DFT results

[r2SCAN] Se4 Sn1 Zr1 (space group P2/m) (remark: doubtful: it includes the strain energy of another functional's geometry): ΔE_f = -0.9 eV per atom
[SevenNet-0 (machine-learned potential)] Al1 As2 B4 Sb3 (space group Imm2): ΔE_f = 0.2 eV per atom
[r2SCAN] Bi2 Ca1 F10 Sr1 (space group C2): ΔE_f = -3.3 eV per atom
[r2SCAN] F2 Li2 S1 Se1 Sr2 (space group P4mm): ΔE_f = -2.8 eV per atom
[r2SCAN] F6 Ga1 Ge1 Tl1 (space group P3): ΔE_f = -2.4 eV per atom
[RPA@r²SCAN] Ag1 Pd2 Zn1 (space group P4/mmm): ΔE_f = -0.4 eV per atom
[PBEsol] Cd1 Hg3 S6 Zn2 (space group P3m1): ΔE_f = -0.5 eV per atom
[PBEsol] Co2 Mn1 Ni2 (space group C2/m): ΔE_f = 0.0 eV per atom